DFT results

formula	space group	system	method	density of states within about 0.2 eV of the Fermi level [states/eV per atom]
AlCu6Y2	P-3m1	-	BLYP	0.500
PdCoY4	C2/c	(001) face, 7.6 Å thick film	DFT (PBEsol)	1.089